First-principles data

crystal & space group & system & theory & remark & result \\
\hline
cubic diamond (carbon) & - & complex of a substitutional arsenic impurity and a substitutional beryllium impurity, charge -1, atom: As with 3 C at 1.79 Å and 1 Be at 1.81 Å, part of the defect & PBEsol ΔSCF on r²SCAN geometries & such values missed their lab check; one k-point can split like atoms by about 0.3 eV & core-level As 3d binding-energy shift (relative to As on C's site at charge +1) -3.51 eV \\
cubic gallium monoarsenide & - & complex of tellurium at the arsenic position and the gallium vacancy, charge -2, atom: As with 3 Ga at 2.42 Å, 2.2 Å from the defect & r²SCAN ΔSCF & such values missed their lab check; one k-point can split like atoms by about 0.3 eV & core-level As 3d binding-energy shift (relative to the perfect crystal) -1.14 eV; initial-state part of the As 3d shift (relative to the perfect crystal) -1.13 eV; final-state (screening) part of the As 3d shift (relative to the perfect crystal) -0.01 eV \\
CuAu-I ordered As2GaIn & - & tellurium at the arsenic position, In and Ga in alternate (001) planes (the real alloy is mostly random), charge +1, atom: As with 2 Ga at 2.48 Å and 2 In at 2.61 to 2.64 Å, 4.2 Å from the defect & HSE06 ΔSCF on r²SCAN geometries & such values missed their lab check; one k-point can split like atoms by about 0.3 eV & core-level As 3d binding-energy shift (relative to the perfect crystal) 0.26 eV \\
Al2O3 on As-terminated In0.5Ga0.5As(001) & - & As atom (bonded to 1 H at 1.51 Å, 1 Al at 2.45 Å, 1 Ga at 2.53 Å and 1 In at 2.66 Å; bonded to the added H; 1.4 Å into the In0.5Ga0.5As from the interface) at a regular As-As bond with added 2 H (charge +2; 1.1 Å into the In0.5Ga0.5As from the interface) in a stack & HSE06 ΔSCF & atoms' shifts narrowly missed their lab check; one small model of the interface; the alloy is an ordered stand-in; atoms move off their sites & core-level As 3d binding-energy shift (relative to the mean line inside the In0.5Ga0.5As without the defect) 0.89 eV \\
zinc-blende AlAs & F-43m & Be on Al's site, charge -1, atom: As with 1 Be at 2.31 Å and 3 Al at 2.45 Å, 2.3 Å from the defect & r²SCAN ΔSCF & such values missed their lab check; one k-point can split like atoms by about 0.3 eV & core-level As 3d binding-energy shift (relative to the perfect crystal) -0.57 eV; initial-state part of the As 3d shift (relative to the perfect crystal) -0.58 eV; final-state (screening) part of the As 3d shift (relative to the perfect crystal) 0.01 eV \\
HfO2-covered, indium-terminated InAs(001) & - & As atom (bonded to 1 Si at 2.42 Å and 3 In at 2.67 to 2.74 Å; bonded to the added Si; 1.9 Å into the InAs from the interface) at an In dangling bond (backed by two As and one O) with Si in place of the In (charge +1; spin moment 1 μB; 0.1 Å into the InAs from the interface) in a stack & r²SCAN ΔSCF on HSE06 geometries & atoms' shifts narrowly missed their lab check; one small model of the interface; the mean of any spin-split line & core-level As 3d binding-energy shift (relative to the mean line inside the InAs without the defect) 0.37 eV \\